Computed values

Na3LiF4 (Pm-3m)
functional: PBE+D3
remark: doubtful: the cell and its end members may not have kept one structure
mixing enthalpy with respect to Fm-3m LiF and Fm-3m NaF: 53.27 meV per atom

NaLi3F4 (Pm-3m)
functional: PET-OMat-S+D3(BJ) (machine-learned potential)
mixing enthalpy with respect to Fm-3m LiF and Fm-3m NaF: 79.54 meV per atom